Calculated properties

F-covered monoclinic ZrO2(-111), 18.0 F atoms/nm², reaction ZrH* + F* + H2(g) → ZrH2* + HF(g) at a top Zr atom (originally bonded to 6 F; already out on the surface, 6.4 Å from its lattice site), with surface reconstruction, 1.33 nm² surface cell / ωB97M-V//r²SCAN+rVV10 (remark: not checked against measurements; includes a rearrangement of the surface; the surface has many rebuilt forms, and lower ones may exist; the surface is metastable, as it has a lower form) / energy of reaction for ligand uptake: 1.88 eV